Computed values

Crystal; Space group; System; Method; Remark; Isotropic hyperfine coupling constant of ¹⁷⁷Hf [MHz]; ¹⁷⁷Hf dipolar HFC A_dip (A∥ = A_iso + 2A_dip) [MHz]
ordered Hf0.5Zr0.5O2; Pc; aluminum–vacancy defect pair (AlHf–VO), polar orthorhombic phase, Hf and Zr in alternate (001) planes, charge 0, spin 1/2, on the O site with 2 Hf and 2 Zr at a mean 2.19 Å, about C1 symmetry, nucleus: Hf with 7 O at 2.07 to 2.25 Å, 3.77 Å from the atom with the most spin; r²SCAN on HSE06 geometries; "hardly checked against measurements for such a metal; the isotropic part lacks core polarization"; 13.6; 0.53
monoclinic HfO2; P21/c; C on O's site, charge +1, spin 1/2, on the O site with 3 Hf at a mean 2.08 Å, about C1 symmetry, nucleus: Hf with 7 O at 2.05 to 2.24 Å, 3.03 Å from the atom with the most spin; PBEsol on HSE06 geometries; the isotropic part lacks core polarization; 11.9; 1.02
hafnon (HfSiO4); -; nitrogen–hydrogen defect pair (N_O–H_i), charge +1, spin 1/2, about C1 symmetry, nucleus: Hf with 7 O at 2.04 to 2.30 Å, 1 N at 2.23 Å and 1 H at 2.55 Å, 2.23 Å from the atom with the most spin; DD-PBE0 on HSE06 geometries; "this charge is never the stable one; the isotropic part lacks core polarization"; -15.1; -0.31